Simulation summary

Calculations on molecular O2 at an interstitial site in a-In2O3 (averaged over sites lining the voids) with HISS (remark: a learned potential made the glass; not checked against measurements; it may sooner change its charge at most sites; a lower hop is often missed; one hop doesn't show how mobile it is; the sites that gave a value needn't be typical) yield a lowest activation barrier ΔE‡ for single-step O2 migration (charge 0) of 1.53 eV.
With r²SCAN, we obtain for interstitial molecular N2 in amorphous InGaZnO4 quenched at 270 K/ps (averaged over sites lining the voids) (remark: a learned potential made the glass; not checked against measurements; a lower hop is often missed; one hop doesn't show how mobile it is) a lowest activation barrier ΔE‡ for single-step N2 migration (charge 0) of 1.88 eV.
Calculations on an O vacancy holding one H in amorphous In-W oxide (In:W = 14:1) (mean over sites) with HSE06 (relaxed in HSE06) (remark: a learned potential made the glass; not checked against measurements; only 6 of 12 sites gave a value; in r2SCAN it would probably ionise first at most sites) yield a minimum one-step migration barrier of H from a metal cation to a lattice oxygen, giving OH, in the +1 charge state of 1.36 eV.
Calculations on oxygen vacancy in amorphous indium–titanium oxide (In:Ti atomic ratio 5:1) (site-averaged) with HISS (remark: a learned potential made the glass; not checked against measurements) yield an E_m,min for one vacancy hop, q = +2 of 0.58 eV.
With HISS, we obtain for an interstitial O2 molecule in amorphous In-Ga-Zn oxide (In:Ga:Zn = 1:3:6) (mean over sites beside voids) (remark: a learned potential made the glass; not checked against measurements; only 4 of 8 sites gave a value; it may sooner change its charge at most sites; a lower hop is often missed; one hop doesn't show how mobile it is; the sites that gave a value needn't be typical) a lowest activation barrier ΔE‡ for single-step O2 migration (charge 0) of 2.00 eV.
Calculations on Cl_O in amorphous In-Ga-Zn-O (In:Ga:Zn = 1:2:1) (site-averaged) with HISS (remark: a learned potential made the glass; not checked against measurements; a lower hop is often missed; one hop doesn't show how mobile it is) yield a lowest E_m for one Cl hop, q = +1 of 2.24 eV.
With r²SCAN, we obtain for H_O in a-InSnO (In:Sn = 1:1) (site-averaged) (remark: a learned potential made the glass; not checked against measurements) a minimum one-step migration barrier of H from a metal cation to a lattice oxygen, giving OH, in the +1 charge state of 0.79 eV.
With DD-PBE0, we obtain for molecular N2 at an interstitial site in a-Ga2O3 (averaged over sites lining the voids) (remark: a learned potential made the glass; not checked against measurements; a lower hop is often missed; one hop doesn't show how mobile it is) a lowest activation barrier ΔE‡ for single-step N2 migration (charge 0) of 2.91 eV.
Calculations on H_O in a-GaSnO (Ga:Sn = 1:1) (site-averaged) with DD-PBE0 (remark: a learned potential made the glass; not checked against measurements) yield a minimum one-step migration barrier of H from a metal cation to a lattice oxygen, giving OH, in the +1 charge state of 1.18 eV.
Calculations on H_i in a-In-Mg-O (In:Mg = 5:1) (site-averaged) with r²SCAN (remark: a learned potential made the glass; not checked against measurements) yield an E_a,min (single proton hop to another O, q = +1) of 0.59 eV.
Calculations on interstitial H in amorphous In-Hf oxide (In:Hf = 5:1) (mean over 8 sites with 3 In around the hydroxyl's O) with HSE06 (remark: a learned potential made the glass; not checked against measurements) yield an E_a,min (single proton hop to another O, q = +1) of 0.69 eV.
Calculations on an interstitial N2 molecule in amorphous In-Ga-Zn oxide (In:Ga:Zn = 2:3:1) (mean over sites beside voids) with HSE06 (remark: a learned potential made the glass; not checked against measurements; a lower hop is often missed; one hop doesn't show how mobile it is) yield a lowest activation barrier ΔE‡ for single-step N2 migration (charge 0) of 2.12 eV.
With HISS, we obtain for one Cl atom replacing one O atom in amorphous In-Ga oxide (In:Ga atomic ratio 2:1) (site-averaged) (remark: a learned potential made the glass; not checked against measurements; a lower hop is often missed; one hop doesn't show how mobile it is) a lowest E_m for one Cl hop, q = +1 of 1.73 eV.
With DD-PBE0, we obtain for an O vacancy occupied by a single H atom in amorphous In-Si-Zn-O (In:Si:Zn = 3:1:2) (site-averaged) (remark: a learned potential made the glass; not checked against measurements) a minimum one-step migration barrier of H from a metal cation to a lattice oxygen, giving OH, in the +1 charge state of 1.15 eV and a min. hopping barrier (single hop), H moving among metals, charge state +1 of 1.39 eV.
With HISS, we obtain for Cl_O in amorphous In-Ga-Zn-O (In:Ga:Zn = 2:1:2) (site-averaged) (remark: a learned potential made the glass; not checked against measurements; a lower hop is often missed; one hop doesn't show how mobile it is; the sites that gave a value needn't be typical) a lowest E_m for one Cl hop, q = +1 of 1.35 eV.
Calculations on one F atom replacing one O atom in amorphous In-Zn oxide (In:Zn atomic ratio 1:1) (site-averaged) with HSE06 (relaxed in HSE06) (remark: a learned potential made the glass; not checked against measurements; a lower hop is often missed; one hop doesn't show how mobile it is; the sites that gave a value needn't be typical) yield a lowest E_m for one F hop, q = +1 of 1.75 eV.